Calculated properties

Q: What does r2SCAN+rVV10 give for the (101̄0) surface of GaN, capped with one OH per top-layer Ga and one H per top-layer N, in which 1.0 OH per nm² have been replaced by Cl (surface unit cell of 0.99 nm²)?
A: The mean Bader charge before the modification (surface Ga bonded to 1 Cl of the added atoms) is 1.75 e, the mean Bader charge after the modification (surface Ga bonded to 1 Cl of the added atoms) is 1.68 e, the mean length of the intact back bonds to N before the modification (surface Ga bonded to 1 Cl of the added atoms) is 1.946 Å and the mean length of the intact back bonds to N after the modification (surface Ga bonded to 1 Cl of the added atoms) is 1.936 Å.